Within HSE06 with r²SCAN's spin-orbit shift, a vertical PdSe2/MoSe2 heterostructure of monolayers is found to have a computed band gap of MoSe2 of 1.79 eV and a computed band gap of PdSe2 of 2.25 eV.